Simulation summary

Formula, Space group, Method, Result
ballistically displaced Ga in GaAs subjected to −1% strain, -, PBEsol Born-Oppenheimer dynamics, displacement energy Ed 7.41 eV
(011) AlPd2Sr2 surface, "Immm, No. 71", DFT (PBE), surface energy γ 0.63 J m⁻²